Calculated properties

Task: estimate the BEEF-vdW result for the (110) surface plane of tetragonal intermetallic Pt4Ni in I4/m, tetragonal (film 4.3 angstroms in thickness).
Answer: net spin moment 0.54 μ_B/atom